C substituting for O, with H added, near the a-Al2O3/a-InGaZn4O7 interface, 6.6 angstroms inside the InGaZn4O7 (amorphous) from interface 1 by hybrid DFT (HSE06) (remark: one site in one model; shallow levels aren't counted; the passivant doesn't stay bonded at the defect; includes a wider rearrangement of the stack; its depth differs with its charge) => stable charge state at the VBM of amorphous InGaZn4O7 7 e, stable charge state at the CBM of amorphous InGaZn4O7 -1 e